Crystal, Space group, Method, Formation energy from the elements [eV/atom], lab value
LaSnH, Cmcm, r²SCAN, -0.8, -
ThPd6Pb, P4/mmm, r²SCAN, -0.6, -
C16H15CdClN2O2S, P-1, r²SCAN+rVV10, -0.2, -
Rb2Zr3OF12, R-3m, r²SCAN, -3.9, -
CaScSe2, R-3m, r²SCAN, -2.0, -
Nb6WPd, I4/mmm, r²SCAN, -0.1, -
Co3(AsO4)2 (cobalt orthoarsenate), P21/c, r²SCAN+U, -1.4, Co3(AsO4)2 (phase not stated): formation enthalpy = -1864.3 kJ/mol (298.15 K)
La2Pd3ZnSn4, P-4m2, r²SCAN, -0.8, -
VCoB3, Cmcm, r²SCAN, -0.6, -
TlHg2TcF6, P21/m, r²SCAN+rVV10, -1.9, -
Ta3Ru4Cu, Pmmm, r²SCAN, -0.4, -
DyAcPdTe3, P21/m, r²SCAN+rVV10, -1.5, -
CsHgI3, C2/m, r²SCAN+rVV10, -0.9, -
Sr4Al5Si6, Cmc21, r²SCAN, -0.3, -
CaCuAu, P-6m2, r²SCAN, -0.5, -
NiCr2O4 (nickel(II) chromite), Ima2, r²SCAN+U, -2.0, "NiCr2O4 (cubic, Fd-3m): formation enthalpy = -1375.7 kJ/mol (298 K)"